O at the Σ5 (310)[001] symmetric tilt grain boundary in fcc Ir, interstitial, 1.07 solute atoms per nm² | r2SCAN | expansion normal to the boundary relative to the clean boundary 0.07 Å